Computed values

trigonal In$_2$Bi$_2$Te$_5$ [P$\bar{3}$m1]
functional: r2SCAN+D3(BJ)
remark: doubtful
DOS within ~0.4 eV of E$_F$: 0.338 states/eV per atom

cubic CaYAgIn [F$\bar{4}$3m], neutral Ag vacancy, 32-atom simulation cell
functional: SCAN+rVV10
DOS within ~0.4 eV of E$_F$: 0.534 states/eV per atom